According to DFT (r2SCAN), the indium gallium aluminum antimonide InGaAl2Sb4 [P222] (under +2.25% shear between [010] and [100]) has a near-Fermi-level density of states (DOS, window half-width ≈ 0.2 eV) of 0.345 states/eV per atom, a ΔE vs. the undeformed cell of 1.330 meV atom⁻¹ and a σ_shear of 0.719 GPa.

According to M11-L, Mg2Sc2Cu [I4/mmm] has a near-Fermi-level density of states (DOS, window half-width ≈ 0.2 eV) of 0.653 states/eV per atom.

According to DFT (r2SCAN), the Co-Fe-Ni compound Co4Fe3Ni [P-4m2] has a near-Fermi-level density of states (DOS, window half-width ≈ 0.2 eV) of 0.596 states/eV per atom, a spin polarization near the Fermi level of -50.60 %, a maximum atom-resolved spin moment of 2.998 μB and an orbital magnetic moment of the most magnetic element of 0.052 μB.

According to DFT (PBEsol), the Fe-Co compound Fe2Co3 [P3m1] (remark: doubtful) has a near-Fermi-level density of states (DOS, window half-width ≈ 0.2 eV) of 1.211 states/eV per atom and a spin polarization near the Fermi level of -44.50 %.

At the DFT (LDA) level, RuPt3GeSi3 [R3] shows a near-Fermi-level density of states (DOS, window half-width ≈ 0.2 eV) of 0.393 states/eV per atom.

According to r²SCAN+rVV10, the calcium nickel nitride Ca2NiN2 [C2/m] ([010] axis strained uniaxially by -0.5%) has a near-Fermi-level density of states (DOS, window half-width ≈ 0.2 eV) of 0.257 states/eV per atom, a ΔE vs. the undeformed cell of 0.220 meV atom⁻¹ and a uniaxial stress (+ tensile, − compressive) of -0.942 GPa.

At the MN15-L level, the lanthanum oxide La4O3 [I4/mmm] (biaxial ε∥ = +1%, (001) plane) shows a near-Fermi-level density of states (DOS, window half-width ≈ 0.2 eV) of 0.675 states/eV per atom.

According to vdW-DF-C09, CaBe2Ge2-type YIr2Si2 ([001] axis strained uniaxially by -2.4%) has a near-Fermi-level density of states (DOS, window half-width ≈ 0.2 eV) of 0.479 states/eV per atom.

According to DFT (r2SCAN), the magnesium platinum silicide Mg2Pt3Si [R-3m] (fixed Mg2Ni3Si cell) has a near-Fermi-level density of states (DOS, window half-width ≈ 0.2 eV) of 0.245 states/eV per atom.

At the DFT (PBEsol) level, Y2Sc2O [P4/mmm] shows a near-Fermi-level density of states (DOS, window half-width ≈ 0.2 eV) of 1.071 states/eV per atom, a polycrystalline shear modulus in the Voigt-Reuss-Hill approximation of 47.24 GPa, a Hill-averaged Young's modulus of 117.3 GPa, an elastic stiffness c11 of 109.5 GPa, an elastic stiffness c12 of 40.48 GPa and an elastic stiffness c13 of 61.73 GPa.

At the hybrid DFT (HSE06) level, the Mn-Ni-Cu compound MnNiCu5 [Cm] (remark: not the ground state) shows a near-Fermi-level density of states (DOS, window half-width ≈ 0.2 eV) of 0.315 states/eV per atom, a spin polarization near the Fermi level of -21.85 % and a maximum atom-resolved spin moment of 4.135 μB.

At the DFT (PBEsol) level, the Ru-Ni compound RuNi5 [Amm2] shows a near-Fermi-level density of states (DOS, window half-width ≈ 0.2 eV) of 1.772 states/eV per atom, a spin polarization near the Fermi level of -44.28 % and a maximum atom-resolved spin moment of 0.749 μB.

According to hybrid DFT (HSE06), the W-Sn compound W3Sn [Pm-3n] has a near-Fermi-level density of states (DOS, window half-width ≈ 0.2 eV) of 0.434 states/eV per atom.

At the HISS level, the Pd-Cd compound Pd7Cd [Fm-3m] (under biaxial strain of +2.4% in the (110) plane, other dimensions fixed) shows a near-Fermi-level density of states (DOS, window half-width ≈ 0.2 eV) of 1.006 states/eV per atom, a ΔE vs. the undeformed cell of 17.03 meV atom⁻¹ and a mean in-plane normal stress in the tension-positive convention of 6.770 GPa.

According to DFT (r2SCAN), the Ta-Nb-Ru-Co compound Ta3NbRu3Co [Amm2] has a near-Fermi-level density of states (DOS, window half-width ≈ 0.2 eV) of 0.811 states/eV per atom.

According to DFT (PBEsol), the lanthanum ruthenium germanide LaRuGe2 [P2_1/m] has a near-Fermi-level density of states (DOS, window half-width ≈ 0.2 eV) of 0.406 states/eV per atom.

According to DFT (r2SCAN), the niobium hafnium boride NbHfB2 [Amm2] (fixed NbMoB2 cell) has a near-Fermi-level density of states (DOS, window half-width ≈ 0.2 eV) of 0.316 states/eV per atom and an average vF of 5.606 10⁵ m/s.

According to HISS, the Y-Fe-Mg compound Y3FeMg5 [P-62m] (remark: not the ground state) has a near-Fermi-level density of states (DOS, window half-width ≈ 0.2 eV) of 0.674 states/eV per atom, a spin polarization near the Fermi level of -3.27 % and a maximum atom-resolved spin moment of 3.062 μB.

According to rVV10, the platinum vanadium sulfide PtV2S6 [C2/m] has a near-Fermi-level density of states (DOS, window half-width ≈ 0.2 eV) of 0.193 states/eV per atom.

At the DFT (PBEsol) level, the calcium rhodium zinc oxide Ca2RhZnO6 [C2/m] (under 5 GPa pressure) shows a near-Fermi-level density of states (DOS, window half-width ≈ 0.2 eV) of 0.449 states/eV per atom, a spin polarization near the Fermi level of -10.92 % and a maximum atom-resolved spin moment of 1.162 μB.

At the hybrid DFT (HSE06) level, the Eu-Mn-Al-In compound EuMnAlIn2 [P4/mmm] shows a near-Fermi-level density of states (DOS, window half-width ≈ 0.2 eV) of 0.326 states/eV per atom, a spin polarization near the Fermi level of 9.79 % and a maximum atom-resolved spin moment of 6.954 μB.

According to MS2, Ti2VMo2 [R-3m] has a near-Fermi-level density of states (DOS, window half-width ≈ 0.2 eV) of 1.282 states/eV per atom.

At the vdW-DF2 level, Ag2InSbSe4 [I-4m2] shows a near-Fermi-level density of states (DOS, window half-width ≈ 0.2 eV) of 0.268 states/eV per atom.

According to GAM, the yttrium scandium niobium carbide YScNb3C4 [Cm] has a near-Fermi-level density of states (DOS, window half-width ≈ 0.2 eV) of 0.331 states/eV per atom.